We ran rigid-ion Morse (force field) on Sc2Ti2O7 [C2/m] (-0.75% uniaxial strain along [100]) and found that its E_strain is 0.313 meV/atom and its uniaxial stress (tension positive) is -1.016 GPa.
When Mn2Pd3Ag3 [I4mm] (+1.5% uniaxial strain along [001], other dimensions held) is calculated with GGA-PBE, the average nearest-neighbor distance is 2.779 Å, the shortest bond length from Mn to its first coordination sphere is 2.728 Å and the longest center-to-vertex distance in the Mn coordination polyhedron is 3.017 Å.
When antiperovskite Sc3InB [Pm-3m] (at 3 GPa) is calculated with LAK, the mean density of states in a window of roughly ±0.2 eV centred on EF is 0.841 states/eV per atom.
When molybdenum mononitride (MoN) [P63/mmc] (-0.8% biaxial strain in the (0001) plane) is calculated with GGA-PBEsol, the strain perpendicular to the (0001) plane is 0.454 %.
We ran HSE on a sheet of Fe2AsI and found that its max. atomic spin moment ms is 3.211 μ_B.
When h-magnesium oxide (-2.4% biaxial strain in the (11-20) plane, other dimensions held) is calculated with GW (G0W0@PBE), the calculated smallest direct gap is 5.818 eV. Measurements on unstrained MgO (Fm-3m) find a band gap of 7.8 eV (direct).
We ran SevenNet-l3i5 (machine-learned potential) on CuGaHfTiO6 [R3] and found that its bulk modulus B is 148 GPa.
When PtCu4Al2 [R3m] is calculated with PET-OMAD-S (machine-learned potential), the bulk modulus B is 139 GPa.
We ran WC on ScIn3O6 [R32] (R32 order with 50% unlike pairs) (remark: doubtful: it includes the strain energy of another functional's geometry) and found that its energy relative to the ordered R3 structure is 1.136 meV/atom.
When BiAlPAs [P3m1] is calculated with MACE-MPA-0 (machine-learned potential) (remark: without LO-TO splitting), the highest-frequency Γ mode without LO–TO splitting is 389 cm^-1.
We ran GGA-PBEsol on MgReSbBi [I4/mmm] (at 3 GPa) and found that its volumetric change is -3.767 %.
We ran GGA-PBE on ordered SnS1.75Se0.25 [R3m] (remark: doubtful) and found that its mh* (harmonic average over directions) is 0.996 m_e.
When carbon (C) [R-3m] (started as R-3m (form 1)) is calculated with LDA (VWN) (remark: doubtful: it includes the strain energy of another functional's geometry), the relative total energy (P63/mmc phase taken as zero) is 3.48 meV/atom.
When AgAu3 [Pm-3m] (on the lattice of CuAu3) is calculated with GGA-PBEsol, the lowest ω_opt(Γ) (< 0 if imaginary) is 108.4 cm^-1.
We ran PET-OMat-S (machine-learned potential) on Cd2TeSe [P-4m2] (-3.6% biaxial strain in the (110) plane) and found that its volume is 32.1 A^3/atom.
When WGeSi [P4mm] is calculated with MACE-MPA-0 (machine-learned potential) (remark: without LO-TO splitting), the highest-frequency Γ mode without LO–TO splitting is 395 cm^-1.